rev-vdW-DF2 gives the band of the O-H stretch of weakly hydrogen-bonded OH bonded to Si and Zr (one mode per cell) at the reacting site after the step Zr-O-H* + HfCl4 → Zr-O-HfCl3* + HCl (earlier: ZrCl4 binds at O-H and loses Cl as HCl, then H2O replaces the grafted group's Cl with OH, releasing HCl (three times)) on hydroxylated (101) face of α-cristobalite SiO₂ with 4.9 OH nm⁻² present as single silanols (1.6 nm² cell) (remark: not checked against measurements; the product may have lower forms) an IR band intensity per simulation cell (electric field along the surface normal) of 8.7 km/mol.